DFT results

| Compound | Case | Method | Remark | Activation barrier (from the adsorbed state) [eV] | Transition-state energy (relative to the separated reactants) [eV] | Reverse barrier (from the adsorbed products) [eV] | Overall barrier (largest rise from any state to a later one, desorption included) [eV] |
|---|---|---|---|---|---|---|---|
| α-cristobalite SiO2(101) with 4.9 single silanols per nm² | reaction O-H* + SiMe3(NMe2) → O-SiMe3* + HNMe2 (first ligand exchange), 1.63 nm² cell | HSE06-D3(BJ)//r²SCAN+rVV10 | r2SCAN+rVV10 missed its lab check on barriers | 0.65 | -0.40 | 1.49 | 0.82 |